Ga3Al2InSb3As3 in P1 by r2SCAN0 (remark: doubtful: it includes the strain energy of another functional's geometry) -> alloy formation enthalpy from the Pmm2 parent compounds GaInSbAs and GaAlSbAs 0.460 meV atom⁻¹